Calculated properties

We ran r2SCAN meta-GGA on SiO2 with a NbRu metal gate (remark: a learned potential made the glass) and found that its work of adhesion Wad for rigid separation is 1.535 J/m2.

We ran r2SCAN with HSE06 band edges on tin replacing bismuth in BiLuO3 (space group C2/c) and found that its trap level Et − Ev (+1/−1) is 2.38 eV.

We ran HSE06 + spin-orbit coupling on hole transport in GaS3Sc (space group Pnma) and found that its peak relaxation-time-normalized power factor at 300 K is 13 ×10¹⁰ W/(m K² s).

When Cr2Fe3Ge2 (space group R3m) is calculated with r2SCAN + spin-orbit coupling, the MAE/V is -0.029 MJ/m³ and the anisotropy energy E_ani is -0.0034 meV per magnetic atom.

We ran r2SCAN+rVV10 on Ba2NiRuSi2 (space group P-4m2) and found that its NN Ni–Si separation is 2.33 angstrom, its NN Ru–Si separation is 2.33 angstrom and its NN Ba–Si separation is 3.33 angstrom.

We ran r2SCAN shifted to the HSE06 gap on IrO8P2Tl (space group C2/m) and found that its 589 nm absorption coefficient due to k-conserving transitions is 26 per μm.

We ran r2SCAN meta-GGA on Pd4Pt2Sn (space group C2/m) and found that its electric field gradient (EFG) Vzz at platinum nuclei is 2.98 ×10²¹ V/m² and its EFG asymmetry parameter η at the Pt site is 0.50.

We ran r2SCAN+rVV10 on NpRb2S4Sc (space group P2/m) and found that its computed E_gap is 0.36 eV.

When hole transport in 21R-silicon carbide is calculated with r2SCAN + spin-orbit coupling, the thermoelectric power (TEP) at 900 K with doping of 1e+18 per cubic centimetre is 748 uV/K and the thermoelectric power (TEP) at 900 K with doping of 1e+19 per cubic centimetre is 550 uV/K.

We ran r2SCAN shifted to the HSE06 gap on rubidium rhodizonate (RbC3O3) (space group C2/m) and found that its 589 nm absorption coefficient due to k-conserving transitions is 56 per μm.

When IrPdV2 (space group P4/mmm) is calculated with r2SCAN + spin-orbit coupling, the MAE/V is 1.46 MJ/m³ and the anisotropy energy E_ani is 0.25 meV per magnetic atom.

When GaGe2Ru3 (space group P4/mmm) is calculated with r2SCAN meta-GGA, the CIELAB chroma C* is 6.

We ran r2SCAN + spin-orbit coupling on Cr2Ir5Mo (space group Fmm2) and found that its MAE/V is 0.20 MJ/m³ and its anisotropy energy E_ani is 0.071 meV per magnetic atom.

We ran r2SCAN meta-GGA on ScO1.29N0.14 on an InAlAs2 substrate (remark: a learned potential made the glass; this method failed its lab check) and found that its volumetric mass density of the gate dielectric is 3.642 g/cm^3 and its ε∞ of the gate dielectric is 4.440.

We ran r2SCAN meta-GGA on AuBaCa2Sr (space group P4/mmm) and found that its electric field gradient (EFG) Vzz at gold nuclei is 20.3 ×10²¹ V/m², its EFG asymmetry parameter η at the Au site is 0.00, its magnitude of the Au quadrupole coupling constant is 268 MHz and its Au NQR frequency ν_NQR (highest line) is 134 MHz.

When Ge0.96875Sn0.03125/Si0.90625Sn0.09375 on Ge(001) is calculated with HSE06 + spin-orbit coupling (remark: the electron barrier from the first layer into the second missed its lab check), the computed energy gap of the second layer is 0.662 eV.